RbNaCoMnSe3 in P-1, #2
functional: r2SCAN
maximum local magnetic moment: 4.09 μ_B
μ0M: 0.00 T
energy of the lowest non-ferromagnetic order relative to the ferromagnetic state: -175 meV per magnetic atom

FeCl2 in I-42d, #122
functional: r2SCAN+U+rVV10
maximum local magnetic moment: 3.49 μ_B
μ0M: 0.00 T
energy of the lowest non-ferromagnetic order relative to the ferromagnetic state: -27.4 meV per magnetic atom
observed: FeCl2 (hexagonal, R-3m): ordered moment 4.4 μB (for Fe, neutron diffraction); FeCl2 (phase not stated): saturation magnetisation 0.758 T (single crystal, along c, 1.3 K, field-induced saturation of a metamagnet)

Li7CdMn6S7Br7 in R3, #146
functional: r2SCAN+U+rVV10
maximum local magnetic moment: 4.30 μ_B
μ0M: 0.00 T
energy of the lowest non-ferromagnetic order relative to the ferromagnetic state: -60 meV per magnetic atom

Cr2O(PO4) in C2/c, #15
functional: r2SCAN+U
maximum local magnetic moment: 3.05 μ_B
μ0M: 0.00 T
energy of the lowest non-ferromagnetic order relative to the ferromagnetic state: -96 meV per magnetic atom

Ba2MoSnAs4 in P-1, #2
functional: r2SCAN
maximum local magnetic moment: 0.88 μ_B
μ0M: 0.00 T
unsigned degree of spin polarisation at EF: 0.00 %
energy of the lowest non-ferromagnetic order relative to the ferromagnetic state: -11 meV per magnetic atom

Mn2RhO6 in P42/mnm, #136
functional: r2SCAN
maximum local magnetic moment: 2.38 μ_B
μ0M: 0.00 T
energy of the lowest non-ferromagnetic order relative to the ferromagnetic state: -39 meV per magnetic atom

La2Fe3Sn5 in Pmma, #51
functional: r2SCAN
maximum local magnetic moment: 2.99 μ_B
μ0M: 0.41 T
unsigned degree of spin polarisation at EF: 28 %

Al3MoO6 in Ia-3
functional: r2SCAN+U
maximum local magnetic moment: 1.75 μ_B
μ0M: 0.00 T
energy of the lowest non-ferromagnetic order relative to the ferromagnetic state: -8 meV per magnetic atom

OsSbO5 in P21/c, #14
functional: r2SCAN+rVV10
maximum local magnetic moment: 0.81 μ_B
μ0M: 0.00 T
unsigned degree of spin polarisation at EF: 0.00 %
energy of the lowest non-ferromagnetic order relative to the ferromagnetic state: -112.7 meV per magnetic atom

Ti6CuGa in F4132, #210
functional: r2SCAN
remark: the magnetic order is undecided
maximum local magnetic moment: 0.06 μ_B
μ0M: 0.05 T
unsigned degree of spin polarisation at EF: 20 %
energy of the lowest non-ferromagnetic order relative to the ferromagnetic state: 1 meV per magnetic atom

tetragonal BiCoO3 in P4mm
functional: r2SCAN+U
maximum local magnetic moment: 2.72 μ_B
μ0M: 0.00 T
energy of the lowest non-ferromagnetic order relative to the ferromagnetic state: -142 meV per magnetic atom
observed: ordered moment 3.24 μB (tetragonal perovskite, for Co, 5 K, neutron powder diffraction)

NdFeTe3 in Cmcm, #63
functional: r2SCAN+rVV10
remark: 4f moments left out
maximum local magnetic moment: 3.02 μ_B
μ0M: 0.00 T
unsigned degree of spin polarisation at EF: 0.00 %
energy of the lowest non-ferromagnetic order relative to the ferromagnetic state: -55 meV per magnetic atom

Fe2Co2B in Pm
functional: r2SCAN
remark: the magnetic order is undecided
maximum local magnetic moment: 3.10 μ_B
μ0M: 1.86 T
unsigned degree of spin polarisation at EF: 16 %
energy of the lowest non-ferromagnetic order relative to the ferromagnetic state: 0.0 meV per magnetic atom
observed: Fe2Co2B (amorphous): saturation magnetisation 1.499 T

VSi3C4 in P-43m, #215
functional: r2SCAN
maximum local magnetic moment: 0.78 μ_B
μ0M: 0.13 T
unsigned degree of spin polarisation at EF: 100 %
energy of the lowest non-ferromagnetic order relative to the ferromagnetic state: 17 meV per magnetic atom

Ga2IrO5 in C2/c, #15
functional: r2SCAN
remark: the magnetic order is undecided
maximum local magnetic moment: 0.10 μ_B
μ0M: 0.03 T
unsigned degree of spin polarisation at EF: 1 %
energy of the lowest non-ferromagnetic order relative to the ferromagnetic state: 1 meV per magnetic atom

FeHf2ZrN5 in Cm, #8
functional: r2SCAN
maximum local magnetic moment: 3.14 μ_B
μ0M: 0.01 T
unsigned degree of spin polarisation at EF: 20 %

Mn7C in Cmcm, #63
functional: r2SCAN
remark: the magnetic order is undecided
maximum local magnetic moment: 4.09 μ_B
μ0M: 0.35 T
unsigned degree of spin polarisation at EF: 13 %
energy of the lowest non-ferromagnetic order relative to the ferromagnetic state: -212 meV per magnetic atom

LaTiAs2 in P3
functional: r2SCAN+rVV10
maximum local magnetic moment: 0.57 μ_B
μ0M: 0.00 T
unsigned degree of spin polarisation at EF: 0.00 %
energy of the lowest non-ferromagnetic order relative to the ferromagnetic state: -4 meV per magnetic atom

Fe2Ru3RhSn2 in P-4m2, #115
functional: r2SCAN
maximum local magnetic moment: 3.39 μ_B
μ0M: 0.90 T
unsigned degree of spin polarisation at EF: 52 %
energy of the lowest non-ferromagnetic order relative to the ferromagnetic state: 206 meV per magnetic atom

CrTaN2 in R-3m, #166
functional: r2SCAN
maximum local magnetic moment: 2.29 μ_B
μ0M: 0.00 T
unsigned degree of spin polarisation at EF: 0.00 %
energy of the lowest non-ferromagnetic order relative to the ferromagnetic state: -32 meV per magnetic atom

Sc3WO6 in R32, #155
functional: r2SCAN+U
maximum local magnetic moment: 1.47 μ_B
μ0M: 0.00 T
energy of the lowest non-ferromagnetic order relative to the ferromagnetic state: -326 meV per magnetic atom

MgFe2Al2GeV2O12 in R3, #146
functional: r2SCAN+U
maximum local magnetic moment: 3.90 μ_B
μ0M: 0.36 T

ZnNiCoScO5 in P3m1, #156
functional: r2SCAN+U
remark: the magnetic order is undecided
maximum local magnetic moment: 1.72 μ_B
μ0M: 0.00 T

CuCoB2O5 in P21/c, #14
functional: r2SCAN+U
maximum local magnetic moment: 2.58 μ_B
μ0M: 0.00 T
energy of the lowest non-ferromagnetic order relative to the ferromagnetic state: -13 meV per magnetic atom